First-principles data

crystal & case & functional & result \\
\hline
aqueous [MnCl4(H2O)2]⁻ & octahedral, quintet & B3LYP-D4/C-PCM with no outer waters & internuclear distance between the most positively charged H and the O bonded to it 0.971 Å; zero-point energy correction 138.5 kJ/mol; coordination number of Mn 6 \\
[Fe(C$_{2}$H$_{4}$N$_{4}$)(OH)(H$_{2}$O)$_{4}$]2+ in water & octahedral, sextet, ligand bound by 1 ring N, protonated at ring N; ligand, in any protonation state: 3-amino-1,2,4-triazole & B3LYP-D4/C-PCM with no outer waters & internuclear distance between the most positively charged H and the O bonded to it 0.972 Å; zero-point energy correction 497.3 kJ/mol; coordination number of Fe 6 \\
neutral complex [In(NO$_{3}$)$_{3}$(H$_{2}$O)$_{3}$] in water & octahedral, singlet, ligand bound by 3 O; ligand, in any protonation state: nitrate & B3LYP-D4/C-PCM with no outer waters & internuclear distance between the most positively charged H and the O bonded to it 0.974 Å; zero-point energy correction 323.2 kJ/mol; coordination number of In 6 \\
Al(C$_{4}$H$_{2}$O$_{4}$)(H$_{2}$O)$_{4}$⁺ (aq) & octahedral, singlet, ligand bound by 2 carboxyl O; ligand, in any protonation state: maleate & B3LYP-D4/C-PCM with no outer waters & internuclear distance between the most positively charged H and the O bonded to it 0.973 Å; zero-point energy correction 427.8 kJ/mol; coordination number of Al 6 \\
[Ru(CH$_{2}$N$_{4}$)(OH)(H$_{2}$O)$_{4}$]2+ in water & octahedral, doublet, ligand bound by 1 ring N, protonated at ring N; ligand, in any protonation state: tetrazolate & B3LYP-D4/C-PCM with no outer waters & internuclear distance between the most positively charged H and the O bonded to it 0.974 Å; zero-point energy correction 436.6 kJ/mol; coordination number of Ru 6 \\
[Al(C$_{3}$H$_{6}$NO$_{3}$)(H$_{2}$O)$_{4}$]2+ in water & octahedral, singlet, ligand bound by 1 amine N and 1 carboxyl O, protonated at alcohol O; ligand, in any protonation state: L-serinate & B3LYP-D4/C-PCM with no outer waters & internuclear distance between the most positively charged H and the O bonded to it 0.973 Å; zero-point energy correction 545.9 kJ/mol; coordination number of Al 6 \\
Co(C$_{2}$H$_{3}$O$_{2}$)(H$_{2}$O)$_{5}$⁺ (aq) & octahedral, quartet, ligand bound by 1 carboxyl O; ligand, in any protonation state: acetate & B3LYP-D4/C-PCM with no outer waters & internuclear distance between the most positively charged H and the O bonded to it 0.971 Å; zero-point energy correction 453.3 kJ/mol; coordination number of Co 6 \\
[TiO(C$_{3}$H$_{4}$O$_{4}$)(H$_{2}$O)$_{4}$]2+ in water & distorted octahedral, singlet, ligand bound by 1 carboxyl O, protonated at carboxyl O ×2; ligand, in any protonation state: malonate & B3LYP-D4/C-PCM with no outer waters & internuclear distance between the most positively charged H and the O bonded to it 0.972 Å; zero-point energy correction 476.2 kJ/mol; coordination number of Ti 6 \\
[Ti(C$_{5}$H$_{7}$O$_{2}$)(OH)(H$_{2}$O)$_{3}$]2+ in water & octahedral, singlet, ligand bound by 2 carbonyl O; ligand, in any protonation state: acetylacetonate & B3LYP-D4/C-PCM with no outer waters & internuclear distance between the most positively charged H and the O bonded to it 0.973 Å; zero-point energy correction 523.8 kJ/mol; coordination number of Ti 6 \\
[Ga(N$_{2}$H$_{5}$)(OH)(H$_{2}$O)$_{4}$]3+ (solvent: water) & octahedral, singlet, ligand bound by 1 amine N, protonated at amine N; ligand, in any protonation state: hydrazine & B3LYP-D4/C-PCM with no outer waters & internuclear distance between the most positively charged H and the O bonded to it 0.974 Å; zero-point energy correction 485.8 kJ/mol; coordination number of Ga 6 \\
aqueous [Mg(NH2OH)(H2O)5]²⁺ & octahedral, singlet, ligand bound by 1 O on N, protonated at amine N; ligand, in any protonation state: hydroxylamine & B3LYP-D4/C-PCM with no outer waters & internuclear distance between the most positively charged H and the O bonded to it 0.971 Å; zero-point energy correction 434.6 kJ/mol; coordination number of Mg 6 \\
Pd(NH$_{3}$)$_{2}$(OH)(H$_{2}$O)⁺ (aq) & S = 0 state in square-planar geometry & B3LYP-D4/C-PCM with no outer waters & internuclear distance between the most positively charged H and the O bonded to it 0.973 Å; zero-point energy correction 306.0 kJ/mol; coordination number of Pd 4 \\